Calculated properties

[r²SCAN+U] Mg3 Ni5 O8 (space group R-3m): magnetisation = 0.47 T
[r²SCAN] Pt1 Ti1 Zn2 (space group F-43m): mean Bader basin volume (Ti) = 9.8 Å³, mean Bader basin volume (Pt) = 22.6 Å³, mean Bader basin volume (Zn) = 12.9 Å³
[r²SCAN] RhAg4Zn5 (space group P4/mmm): colour CIELAB (L*) = 87, colour CIELAB (a*) = 3, colour CIELAB (b*) = 13, colour CIELAB (C*) = 13
[r²SCAN] Al2 Ga4 O9 (space group P-3c1): electrons per atom (filled shells, O 2p) = 5.0, band centre from the valence band top (filled shells, O 2p) = -2.33 eV
[r²SCAN] aluminum orthovanadate (AlVO4) (space group C222_1): electron effective mass = 4.10 m_e
[r²SCAN+rVV10] RbNpS2 (space group P63/mmc): hole mass (in the ab plane) = 0.74 m_e, hole mass (along c) = 9.0 m_e
[r²SCAN] Cu6 Ga1 Zn5 (space group Cmmm): interband ε2 (3 eV) = 14, interband ε2 (5 eV) = 5.4
[r²SCAN+rVV10] Cl5 H1 Rb6 (space group C2/m): nearest neighbours (Rb–H) = 3.13 Å, nearest neighbours (Rb–Cl) = 3.23 Å